r²SCAN predicts that LaNi$_3$Pd$_2$ (P6/mmm) has a heat of formation of -0.36 eV/atom.
r²SCAN predicts that Ca$_3$Rh$_7$Ga$_2$ (R$\bar{3}$m) has a ρ × λ (worst axis) of 46.7 ×10⁻¹⁶ Ω m².